Calculated properties

Calculations on the (11-20) surface plane of SrBiO3 (R-3, no. 148) (12.2 Å film) with HSE06 yield a computed smallest direct gap of 2.659 eV.

With PET-OMat-S (machine-learned potential), we obtain for Nb7C3N4 (P-6m2, no. 187) a G_VRH of 177.7 GPa, an E_VRH of 443.2 GPa, an elastic modulus C11 of 517.1 GPa, an elastic modulus C12 of 170.6 GPa, an elastic modulus C13 of 142.2 GPa and an elastic modulus C33 of 701.2 GPa.